- As dangling bond (backed by three Ga) near the interface of HfO2 on GaAs(110), 1.2 Å into the GaAs from interface 2, the lower (110) face of GaAs against HfO2, total charge 0, reaction: As• + H2O → As-OH + H: LC-ωPBE (remark: one path at one site in one model; the released atom ends up bonded, not free; an end point may not be fully relaxed; more than one step, with one saddle converged; the path dips below its start; no saddle lies above both ends; not checked against measurements) activation energy of the forward reaction 2.36 eV
- Ge dangling bond bonded to two Si atoms and one Ge atom near the interface between SiO2 and fully relaxed Si0.5Ge0.5(001), 0.5 Å into the Si0.5Ge0.5 from interface 2, total charge 0, reaction: Ge-H + H2O → Ge-OH + H2: RPBE (remark: one path at one site in one model; not checked against measurements) activation energy of the forward reaction 2.09 eV
- AsGaIn≡As• defect near the interface of Al2O3 on As-ended In0.5Ga0.5As(001), 1.3 Å into the In0.5Ga0.5As from interface 1, the upper As-terminated (001) face of In0.5Ga0.5As against Al2O3, total charge 0, reaction: As-H + NH3 → As-NH2 + H2: HISS (remark: one path at one site in one model; may include a change elsewhere in the stack; not checked against measurements) activation energy of the forward reaction 2.44 eV, energy of the transition state relative to the final state 1.15 eV, reaction energy ΔE_r (E_FS − E_IS) 1.29 eV
- threefold-coordinated C adatom atop a second-layer C, bonded to three Si and carrying a dangling bond, near the SiO2/4H-SiC interface on the polar faces, 0.5 Å into the amorphous SiO2 from interface 1, the Si face, (0001), of 4H-SiC against SiO2, total charge 0, reaction: among the atoms of C• + H2O, a step that breaks Si-C and O-H and forms C-H: r²SCAN (remark: one path at one site in one model; a more direct path may be much lower; the start is hardly a minimum; not checked against measurements) activation energy of the forward reaction 0.00 eV
- near-interface N dangling bond back-bonded to two Si and one Ga for Si3N4 on polar Al0.25Ga0.75N faces, 1.5 Å into the amorphous Si3N4 from interface 1, the metal face, (0001), of Al0.25Ga0.75N against Si3N4, total charge 0, reaction: N-H + H′2 → N-H′ + HH′: RPBE (remark: one path at one site in one model; not checked against measurements) activation energy of the forward reaction 1.45 eV, energy of the transition state relative to the final state 1.45 eV, reaction energy ΔE_r (E_FS − E_IS) 0.00 eV
- SiO2 on biaxially strained Si0.75Ge0.25(110) (in-plane lattice constant of Si), Si dangling bond (backed by three Si, a centre of the Pb family) near the interface, 0.7 Å into the Si0.75Ge0.25 from interface 2, total charge 0, reaction: Si-H + HF → Si-F + H2: r²SCAN (remark: one path at one site in one model; an end point may not be fully relaxed; not checked against measurements) activation energy of the forward reaction 1.31 eV
- near-interface Ga dangling bond with three N back-bonds at SiO2 on both polar faces of Al0.25Ga0.75N, 0.6 Å into the Al0.25Ga0.75N from interface 1, the metal face, (0001), of Al0.25Ga0.75N against SiO2, total charge 0, reaction: Ga-H + H′2 → Ga-H′ + HH′: HSE (remark: one path at one site in one model; more than one step, with one saddle converged; not checked against measurements) activation energy of the forward reaction 0.57 eV, energy of the transition state relative to the final state 0.57 eV
- an S vacancy near the interface of amorphous HfO2 on monolayer MoS2, 1.5 Å into the monolayer MoS2 from interface 1, total charge +2, reaction: H in the S vacancy + H on a nearby anion → the vacancy + H2: r2SCAN+rVV10 (remark: one path at one site in one model; the H2 is bound to the site; not checked against measurements) activation energy of the forward reaction 0.31 eV, energy of the transition state relative to the final state 0.10 eV, reaction energy ΔE_r (E_FS − E_IS) 0.21 eV